Computed values

We ran DFT-r2SCAN on YScHf2Ag2 (space group P-1) and found that its average distance d_avg from Y to the 12 nearest atoms is 3.184 angstrom.

We ran DFT-PBEsol on Ca2YLuCo4Ge4 (space group C2/m) and found that its average distance d_avg from Y to the 12 nearest atoms is 2.871 angstrom and its average distance d_avg from Lu to the 12 nearest atoms is 2.854 angstrom.

When CaYAu2Li2 (space group Cm) is calculated with DFT-r2SCAN, the average distance d_avg from Y to the 12 nearest atoms is 3.216 angstrom.